First-principles data

HISS run on (1 1 0) NbRuCu surface (I4mm), 4.6 Å slab finished: work function Φ = 4.7 eV
MS2 run on Ga₅N₃Se₂S (Pmm2) (remark: doubtful: it includes the strain energy of another functional's geometry) finished: ΔH_mix relative to Ga₅N₃Se₃ (Pmm2) and Ga₅N₃S₃ (Pmm2) = 13.72 meV/atom
r2SCAN+D3(BJ)-ATM+SOC run on (10-10) Sc₆IrAs₂ surface (P-62m), 6.3 Å slab finished: work function Φ = 3.1 eV
N12 run on Heusler Co₂MnGa finished: density of states within about 0.4 eV of the Fermi energy = 0.683 states/eV per atom, spin polarisation in the vicinity of the Fermi level = 61.82 %, maximum local spin moment = 2.609 μ_B [experiment: ordered moment 3 μB (L21, for Mn)]
HSE run on ScCuZrSe₄ (Imma), yttrium-on-scandium substitution, substituted fraction x = 1/4 finished: calculated largest energy gap near the Fermi level = 0.565 eV, calculated occupied-unoccupied gap = 0.565 eV
r²SCAN run on (0 0 1) SrY₂Ni₄Ga₂ surface (C2/m), 7.8 Å slab finished: calculated bandgap = 0.0 eV
GGA-PBEsol run on (0 1 0) Cs₂AgCl₇ surface (I4/mmm), 3.8 Å slab finished: calculated bandgap = 0.4 eV
r²SCAN run on Ba2CaMg3 (P4/mmm), Zr substituting for Ca, 11.1% Zr finished: density of states within about 0.4 eV of the Fermi energy = 0.916 states/eV per atom
MACE-MPA-0 (machine-learned potential) run on MgCdTe₂ (Pmn2₁) finished: volume = 36 Å³/atom
HISS run on Zr₆AuBi₂ (P31m) finished: density of states within about 0.4 eV of the Fermi energy = 0.485 states/eV per atom
GGA-PBEsol run on Cu2GeS3 (Imm2), B substituting for Ge, 1 in 5 finished: substitutional energy = 0.0 eV
mTASK run on Ru2Co3Al5 (P4/mmm), (110) surface, 8.2 Å film finished: work function Φ = 4.3 eV
MACE-MPA-0 (machine-learned potential) run on Mg₂ScTaO₆ (R3), neutral vacancy on the scandium sublattice, 40-atom simulation cell, with respect to the elemental phases finished: E_f = 12.1 eV
r²SCAN run on (1 0 0) ZrPt₇Si₂ surface (I4/mmm), 4.0 Å slab finished: density of states within about 0.2 eV of the Fermi energy = 0.612 states/eV per atom
GGA-PBEsol run on Y₃Pt₂AgIn₃ (P31m), neutral indium interstitial, 27-atom simulation cell, with respect to the elemental phases finished: E_f = 2.7 eV
AM05 run on Sc₂AlInN₄ (Pm) (remark: doubtful: it includes the strain energy of another functional's geometry) finished: ΔH_mix relative to ScInN₂ (Pmc21) and ScAlN₂ (Pmc21) = 38.70 meV/atom
r2SCAN+rVV10 run on (11-20) BaSbAsO₆ surface (P312), 5.1 Å slab (remark: doubtful: it includes the strain energy of another functional's geometry) finished: E_surf = 1.0 J/m2
HSE run on D022 VAl₃, scandium-on-aluminum substitution (site 1 of 2), substituted fraction x = 1/27 (remark: doubtful: the average over energy may be far from the value at the Fermi level itself, and can even change the other way) finished: density of states within about 0.4 eV of the Fermi energy = 0.189 states/eV per atom
r²SCAN run on Na2HgSe2 (I4/mmm), Cd substituting for Na, 1 in 10 finished: lattice parameter a = 4.187 Å, unit-cell parameter c = 16.58 Å, avg. dopant–NN distance (5 neighbors) = 2.838 Å, volumetric strain based on volume per atom = -0.922 %
OFR2 run on W₂Mo₃S₂Se₈ (Cm), isolated sheet, 2-layer stack (remark: doubtful) finished: electron affinity (EA) = 3.9 eV
HSE run on Ag₂In₂Sn (P4/mbm) (remark: doubtful: it includes the strain energy of another functional's geometry) finished: formation energy per atom = 0.1 eV per atom
HSE run on Zr5Ge3 (P63/mcm), Sb substituting for Ge, 1 in 12 finished: density of states within about 0.4 eV of the Fermi energy = 0.403 states/eV per atom
HSE run on Fe2Pd3Ni (C2/m), (100) surface, 7.9 Å film finished: net magnetization = 1.4 μ_B/atom
r²SCAN run on Ta5Mo4 (I4/mmm) finished: density of states within about 0.2 eV of the Fermi energy = 0.683 states/eV per atom